At the r2SCAN level, a CaMgY2(110) slab (space group #123) (5.3 Å slab) shows an E_surf of 0.78 J/m².
At the vdW-DF-cx level, a neutral vanadium vacancy defect in SrV2O5 (space group #11) (32-atom simulation cell) (remark: doubtful: the moment doesn't fit the electron count, so bands are partly filled on this k-mesh) shows a net spin magnetisation per cell of 1.902 μ_B and a maximum site-projected spin moment of 0.828 μ_B.
According to PET-OMAD-S (machine-learned potential), a SrCaAg2As2(11-20) slab (space group #164) (4.5 Å slab) has an E_surf of 0.77 J/m².
Measurements on AlSb (phase not stated) find an ionisation energy of 5.22 eV (photothreshold). At the SOGGA level, an AlSb(101) slab (space group #136) (11.3 Å slab) shows an IP of 4.88 eV.
According to rev-vdW-DF2, a TiTa2Ru5Al2(101) slab (space group #123) (12.1 Å slab) has a vacuum work function of 4.19 eV.
According to r2SCAN, a neutral Ta-on-Ni antisite in Ta2V3Ni (space group R-3m) (24-atom cell) has a density of states within about 0.4 eV of the Fermi energy of 0.914 states/eV per atom.
According to SOGGA, the (100) surface of Rh3Ga (space group Pmmn) (8.7 Å film) has a vacuum work function of 4.89 eV.
At the r2SCAN-L level, a neutral Sb vacancy defect in Mg3Pd4Sb (space group #166) (supercell size: 32 atoms, reference: pure elements) (remark: doubtful: it includes the strain energy of another functional's geometry) shows a defect formation energy of 1.84 eV.
At the r2SCAN level, Si at the Ge position (8-fold site) in Pd25Ge9 (space group #147) (sublattice concentration 1/9) shows a density of states within about 0.4 eV of the Fermi energy of 0.408 states/eV per atom.
At the r2SCAN+rVV10 level, Zn at the In position (9-fold site) in La5In3O (space group #69) (sublattice concentration 1/12) (remark: doubtful: the average over energy may be far from the value at the Fermi level itself, and can even change the other way) shows a density of states within about 0.4 eV of the Fermi energy of 0.835 states/eV per atom.
According to PBEsol, La4O (space group #166) has a density of states within about 0.4 eV of the Fermi energy of 1.075 states/eV per atom.
According to r2SCAN, α′-Ag3In (space group #221) has a calculated electronic band gap of 0.00 eV.
According to HSE06, Pd at the Cu position in Au2CuIn2Sn (space group #115) (sublattice concentration 1/4) has a density of states within about 0.4 eV of the Fermi energy of 0.324 states/eV per atom.
According to HISS, ZrInSb2 (space group #38) has a density of states within about 0.4 eV of the Fermi energy of 0.251 states/eV per atom.
According to r2SCAN+SOC, Pd5Au2Cu (space group #139) has a density of states within about 0.4 eV of the Fermi energy of 0.967 states/eV per atom.
According to HISS, a neutral N vacancy defect in Ta4Ga2N (space group #55) (28-atom simulation cell) has a density of states within about 0.4 eV of the Fermi energy of 0.337 states/eV per atom.
At the LDA level, Lu at the Y position in YB4 (space group #127) (sublattice concentration 1/8) shows a density of states within about 0.4 eV of the Fermi energy of 0.117 states/eV per atom.
At the PBEsol level, a Pt2Cu(001) slab (space group #62) (4.1 Å slab) shows a calculated electronic band gap of 0.00 eV.
According to HSE06, a neutral Zr vacancy defect (next to 1 C and 2 O) in Zr4CO (space group #30) (supercell size: 24 atoms, reference: pure elements) (remark: doubtful: it includes the strain energy of another functional's geometry) has a defect formation energy of 3.30 eV.
According to r2SCAN+rVV10, an isolated sheet of HfSnS4 (space group #15) (2L) has a mh* (harmonic average over directions) of 0.637 m₀.
At the r2SCAN level, a Rh2Pd(100) slab (space group #139) (6.7 Å slab) shows a density of states within about 0.2 eV of the Fermi energy of 1.984 states/eV per atom.
According to PBEsol, the (110) surface of YScPd2 (space group P4/mmm) (7.1 Å film) has a vacuum work function of 3.46 eV.
According to HSE06, Pb at the Na position in NaLiS (space group #129) (dopant: Pb, 25%) has a calculated largest energy gap near the Fermi level of 1.466 eV, a calculated electronic gap between occupied and empty levels of 0.000 eV, a net spin magnetisation per cell of 1 μ_B and a maximum site-projected spin moment of 0.347 μ_B.
According to HSE06, a HfIr2In(100) slab (space group #139) (4.3 Å slab) (remark: doubtful) has a density of states within about 0.2 eV of the Fermi energy of 0.529 states/eV per atom.